Computed values

Within PBEsol ΔSCF on r2SCAN+rVV10 geometries, a Cl atom (in Cl5Si2; bonded to Si; one of 5 alike) of the adsorbed product of the step O-H* + Si2Cl6 → O-Si(SiCl3)Cl2* + HCl (SiCl3 = trichlorosilyl) on GaN(0001) surface with 3/4 of the topmost Ga atoms terminated by OH and the remaining 1/4 by H₂O (coverage 0.95 per nm²) (remark: not checked against measurements; the slab has an unscreened polarization field; the surface is metastable, as it has a lower form; the product may have lower forms) is found to have an E_B(Cl 2p3/2) − E_B(Cl 2p3/2, Cl bonded to Si in Si₂Cl₆ gas) of -1.78 eV.
A Cl atom (bonded to Si; one of 2 alike) of intact adsorbed SiHCl3 on am-Al₂O₃ with a surface F concentration of 7.2 at./nm² (coverage 0.90 per nm²) was studied in PBEsol ΔSCF on r2SCAN+rVV10 geometries (remark: not checked against measurements; one small patch, and a learned potential made the glass; the surface is metastable, as it has a lower form; at best metastable, as a reacted form is lower), where its E_B(Cl 2p3/2) − E_B(Cl 2p3/2, Cl bonded to Si in SiHCl₃ gas) equals -0.11 eV.
Within HSE06 ΔSCF on r2SCAN+rVV10 geometries, a Cl atom (bonded to Al; Cl-Al 2.12 Å; one of 2 alike) of intact adsorbed AlCl3 on F-covered Si(100)-p(2×1) with all dimers doubly occupied (one F per dimer Si) (coverage 0.85 per nm²) (remark: not checked against measurements; at best metastable, as a reacted form is lower) is found to have an E_B(Cl 2p3/2) − E_B(Cl 2p3/2, Cl bonded to Al in AlCl₃ gas) of -1.47 eV.
A Cl atom (bonded to Al, and to Co of the surface; one of 3 alike) of intact adsorbed AlCl3 on uncovered (0001) face of cobalt (coverage 1.19 per nm²) was studied in PBEsol ΔSCF on r2SCAN+rVV10 geometries (remark: not checked against measurements; at best metastable, as a reacted form is lower), where its BE(Cl 2p3/2) + Φ(adsorbate-free surface) − BE(Cl 2p3/2, Cl bonded to Al in AlCl₃ gas) equals -2.71 eV.
Within HSE06 ΔSCF on r2SCAN+rVV10 geometries, a Cl atom (bonded to Hf of the surface) of reacted Cl2 (split into Cl (on Hf) and Cl (on O)) on bare monoclinic-phase HfO₂ (001) substrate (coverage 0.95 per nm²) (remark: not checked against measurements; the surface is metastable, as it has a lower form; other products may be lower) is found to have a Cl 2p3/2 core-electron binding energy shift (ΔCEBE) relative to Cl bound to Cl in an isolated Cl₂ molecule of -3.82 eV.
A Cl atom (bonded to 2 Ga of the surface) of reacted MoO2Cl2 (split into ClMoO2 (on Ga and O) and Cl (on Ga)) on adsorbate-free β-Ga₂O₃(010) (coverage 0.73 per nm²) was studied in r2SCAN ΔSCF on r2SCAN+rVV10 geometries (remark: not checked against measurements; the surface is metastable, as it has a lower form; other products may be lower), where its E_B(Cl 2p3/2) − E_B(Cl 2p3/2, Cl bonded to Mo in MoO₂Cl₂ gas) equals -1.23 eV, its ΔBE_initial(Cl 2p3/2) vs. Cl bonded to Mo in MoO₂Cl₂(g) equals 0.02 eV and its electronic relaxation part of the chlorine 2p3/2 XPS shift, referenced to Cl attached to Mo in MoO₂Cl₂ vapour equals -1.25 eV.
Within r2SCAN ΔSCF on r2SCAN+rVV10 geometries, a Cl atom (in Cl4Ta; bonded to Ta, and to Pt of the surface; one of 2 alike) of the adsorbed product of the step TaCl5 → TaCl4* + Cl* on bare Pt(111) (coverage 0.94 per nm²) (remark: not checked against measurements; the program warned about the relaxation's electronic state; the product may have lower forms) is found to have a ΔE_B(Cl 2p3/2) + Φ(adsorbate-free surface), relative to the average over 5 Cl bonded to Ta in gaseous TaCl₅ of -2.27 eV, an initial-state part of the Cl 2p3/2 shift (relative to Cl bonded to Ta in gaseous TaCl5, a mean over 5 such atoms, after adding the adsorbate-free surface's work function) of 0.37 eV and a final-state (screening) part of the Cl 2p3/2 shift (relative to Cl bonded to Ta in gaseous TaCl5, a mean over 5 such atoms, after adding the adsorbate-free surface's work function) of -2.64 eV.
Within RPBE ΔSCF on r2SCAN+rVV10 geometries, a Cl atom (bonded to Ta) of intact adsorbed TaCl5 on pristine TiN(100) (coverage 0.86 per nm²) (remark: not checked against measurements; a charge-transfer final state, so the main line may lie higher) is found to have a ΔE_B(Cl 2p3/2) + Φ(adsorbate-free surface), relative to the average over 5 Cl bonded to Ta in gaseous TaCl₅ of -5.25 eV.
Within RPBE ΔSCF on r2SCAN+rVV10 geometries, a Cl atom (in Cl3Si; bonded to Si; Cl-Si 2.02 Å) of the adsorbed product of the step Si2Cl6 → SiCl3* + SiCl3* (SiCl3 = trichlorosilyl) on Ru(0001)-p(2×2)-O (θ = 1/4, hcp sites) (coverage 0.99 per nm²) (remark: not checked against measurements; the product may have lower forms) is found to have a BE(Cl 2p3/2) + Φ(adsorbate-free surface) − BE(Cl 2p3/2, Cl bonded to Si in Si₂Cl₆ gas) of -1.17 eV.
A Cl atom (in Cl2MoO; bonded to Mo, and to Ir of the surface) of the adsorbed product of the step MoO2Cl2 → MoOCl2* + O* on uncovered (111) face of iridium (coverage 0.98 per nm²) was studied in r2SCAN ΔSCF on r2SCAN+rVV10 geometries (remark: not checked against measurements; the product may have lower forms), where its BE(Cl 2p3/2) + Φ(adsorbate-free surface) − BE(Cl 2p3/2, Cl bonded to Mo in MoO₂Cl₂ gas) equals -2.35 eV, its Cl 2p3/2 BE shift, initial-state part (adsorbate-free surface WF added, reference: Cl bonded to Mo in gas-phase MoO₂Cl₂) equals 0.75 eV and its electronic relaxation part of the work-function-corrected chlorine 2p3/2 XPS shift vs. Cl attached to Mo in MoO₂Cl₂ vapour (Φ of the adsorbate-free surface added) equals -3.10 eV.
Within PBEsol ΔSCF on r2SCAN+rVV10 geometries, a Cl atom (bonded to Nb; accepting 2 H bonds from N; one of 5 alike) of intact adsorbed NbCl5 on β-Si₃N₄(0001) termination carrying 6.0 NH₂ + 6.0 NH per nm² (coverage 0.67 per nm²) (remark: not checked against measurements; less sure, as electrons probably drifted into a level that the hole pulls down) is found to have a Cl 2p3/2 CLS relative to gas-phase NbCl₅ (Cl bonded to Nb, averaged over 5 atoms) of -2.84 eV.
Within PBEsol ΔSCF on r2SCAN+rVV10 geometries, a Cl atom (bonded to 3 Ta of the surface; one of 2 alike) of the adsorbed product of the step WCl4* → WCl3* + Cl* (earlier: WCl5 dissociates at its bond to Cl) on uncovered (110) face of tantalum (coverage 0.81 per nm²) (remark: not checked against measurements; the product may have lower forms) is found to have a BE(Cl 2p3/2) + Φ(adsorbate-free surface) − BE(Cl 2p3/2, Cl bonded to H in HCl gas) of -2.77 eV.